PET-OMat-S (machine-learned potential) run on tetragonal YScN₂ (P4/mmm) finished: formation energy = -1.80 eV atom⁻¹
MACE-MPA-0 (machine-learned potential) run on rhombohedral PbCaTi₂O₆ (R3m) finished: formation energy = -2.85 eV atom⁻¹